ZrHfSe$_3$Te, isolated sheet, -0.5% biaxial strain in its plane by DFT (PBEsol) → ⟨d$_{NN}$⟩ 2.684 Å, vertical distance between the top and bottom atoms 3.433 Å, shortest Hf–X distance (X in the first shell) 2.629 Å, distance from Hf to its farthest first-shell neighbor 2.883 Å
InYN$_2$ (space group R-3m), on the lattice of ScInN2 by DFT (PBE) → ⟨d$_{NN}$⟩ 2.300 Å, average distance from the Y site to its 6 nearest neighbors 2.325 Å
LaNi2Si (space group R-3m), +3.38% shear strain between [0001] and [11-20] by r2SCAN meta-GGA → ⟨d$_{NN}$⟩ 2.505 Å, shortest Si–X distance (X in the first shell) 2.345 Å, distance from Si to its farthest first-shell neighbor 2.355 Å
MnP-type NiGe, +1.6% uniaxial strain along [100], other dimensions held by DFT (PBEsol) → ⟨d$_{NN}$⟩ 2.333 Å, shortest Ni–X distance (X in the first shell) 2.333 Å, distance from Ni to its farthest first-shell neighbor 2.789 Å